First-principles data

Formula	Space group	Case	Method	Bond distance r_Al–Sc (bond with the largest elongation, shear strain 0%) [angstrom]	Bond distance r_Al–Sc (bond with the largest elongation, shear strain 1.4%) [angstrom]	Bond distance r_Al–Sc (bond with the largest elongation, shear strain 3.5%) [angstrom]	Bond distance r_Al–Sc (bond with the largest elongation, shear strain 7%) [angstrom]	Bond distance r_Al–Sc (bond with the largest elongation, shear strain 10.5%) [angstrom]	Bond distance r_Al–Sc (bond with the largest elongation, shear strain 14%) [angstrom]
Al3Sc	Pm-3m	L12 structure, in shear on (111) along [11-2], other stresses relaxed	r²SCAN	2.887	2.906	2.937	2.992	3.054	3.125